We ran r²SCAN0 on rhombohedral BiCuRb5Sb [R3m, No. 160] (remark: doubtful: it includes the strain energy of another functional's geometry) and found that its excess enthalpy over a mechanical mixture of R-3m Rb5CuSb2 and R-3m Rb5CuBi2 is 0.475 meV/atom.